Compound & Space group & Method & Calculated VBM–CBM gap [eV] \\
\hline
CdSb2Se4 & #12 & DFT-r2SCAN & 1.1 \\
SrMn(SeO3)2 & #14 & r²SCAN+U & 3.9 \\
NaBa7W8O32 & #82 & B3LYP & 0.0 \\
ZnTeO4 & #13 & DFT-HSE06 & 2.8 \\